DFT results

According to r2SCAN, monoclinic In6IrRh5 (P2/m) has a real dielectric function ε1(633 nm) of 0.55 and an imaginary permittivity ε″ at 633 nm of 15.
According to r2SCAN, rhombohedral NP3Sc8Se4 (R-3m) has a V/N of 18.6 Å^3/atom.